Within r²SCAN+SOC, the (110) surface of Pt2Au (I4/mmm) (4.0 Å film) is found to have an electronic DOS in a window of about ±0.2 eV centered on the Fermi energy of 1.370 states/eV per atom.